First-principles data

compound & system & method & remark & Mo 3d5/2 core-level binding energy relative to E_F (calibrated against one experimental peak) [eV] & ΔBE(Mo 3d5/2) vs. the substrate peak [eV] & initial-state contribution to the substrate-referenced molybdenum 3d5/2 binding-energy shift [eV] & final-state contribution to the Mo 3d5/2 core-level shift relative to the substrate peak [eV] \\
\hline
bare (110)-oriented molybdenum surface & surface Mo atom (bonded to 10 Mo, and to Ru of the adsorbate; 0.1 Å above the adsorbate-free surface's top heavy atom; one of 3 alike) beside intact adsorbed Ru(EtCp)2, adsorbed at an areal density of 0.89/nm² & r2SCAN ΔSCF on r2SCAN+rVV10 geometries & its lab check passed, but had no case like this; partly dissociated, with a bond stretched by over 18% & 227.74 & -0.15 & -0.04 & -0.11 \\